gas-phase reaction Zr(N(CH3)2)4 + cyclo[OSiH2OSiH2] → Zr(OSiH2OSiH2N(CH3)2)(N(CH3)2)3, second reactant: a molecular model of a siloxane ring of two Si; surface modeled: silica
functional: ωB97M-V//ωB97X-D3(BJ)
remark: not checked against measurements
H(TS) − ΣH(isolated starting reactants) at 298 K for step 2 of 2 on the singlet path: -129.5 kJ mol⁻¹

amorphous phase of In-Ga-Zn-O with 5:1:6 cation stoichiometry, O atom (neighbours Zn at 1.91 Å (which has 3 O), Zn at 1.97 Å (4 O), Zn at 2.03 Å (4 O), Zn at 2.07 Å (4 O); 2.57 Å from the defect) at an O vacancy holding one H (charge -1; as H on metal; the missing O was bonded to 1 In, 1 Ga and 2 Zn; nearest metals Zn at 2.0 Å, In at 2.1 Å, Zn at 2.3 Å, Ga at 2.4 Å and Zn at 2.9 Å)
functional: r2SCAN
remark: such values missed their lab check; a learned potential made the glass; it may ionize in a larger cell; metals trap two of the electrons, and in HSE06 such forms are almost never as stable as charge +1; the sign means little, as η is near 1
C_Q(¹⁷O): 1.55 MHz
asymmetry parameter η of the electric field gradient tensor: 0.99

rutile TiO2 with 1 Ti replaced by Al and 1 O by F in a supercell of 8 formula units, lowest-energy arrangement considered, 0% biaxial epitaxial strain, (110) film, space group Cm, No. 8
functional: DD-PBE0 on r2SCAN+rVV10 geometries
remark: not checked against measurements
computed bandgap: 3.45 eV

gas-phase reaction GaBr3(NH2Me) → GaBr3 + MeNH2
functional: CCSD(T)//PBE0-D3(BJ)
BDE at 298 K: 143.5 kJ mol⁻¹